First-principles data

La2Zn2In (100) (space group P4/mbm), 10.8 Å slab
functional: r²SCAN
DOS near E_F (about ±0.2 eV): 0.809 states/eV per atom